Calculated properties

## H2* → 2 H* on Si-precovered Mo(321) (16.2 Si/nm²), 1.11 nm² cell
rev-vdW-DF2 results
remark: this method missed its lab check on clean surfaces' barriers; it binds differently on the clean surface
ΔΔE_TS (covered − clean, each vs. gas phase): 1.04 eV

## reaction Ru(CH2CHCHCH2)(PhEt)* → Ru(CH2CHCHCH)(PhEt)* + H* on Ru(0001) precovered with 0.6 PhEt per nm², 1.59 nm² cell, PhEt: ethylbenzene
r²SCAN+rVV10//rev-vdW-DF2 results
remark: the same calculation in rev-vdW-DF2 missed its lab check on clean surfaces' barriers; it binds differently on the clean surface
ΔΔE_TS (covered − clean, each vs. gas phase): 0.54 eV